Formula, System, Method, Nearest surface Mo distance from adsorbate N [Å], d_N–H of the adsorbed species [Å], N–N bond distance in the adsorbate [Å]
NH2NH on the (110) surface of molybdenum precovered with 6.2 oxygen atoms per nm², in-plane cell area 1.12 nm², rev-vdW-DF2, 2.12, 1.03, 1.45